Computed values

At the rev-vdW-DF2 level, the band of the antisymmetric Si-O stretch of O bonded to C and Si (mixed with the skeletal bend at Si bonded to C and three O; 2 modes per cell) at the reacting site after the step O-H* + Si(nPr)(OMe)3 → O-Si(nPr)(OMe)2* + MeOH on α-cristobalite SiO2(101) with 4.9 single silanols per nm² (1.6 nm² cell) (remark: the product may have lower forms) shows a mean length of the stretching bonds of 1.657 Å.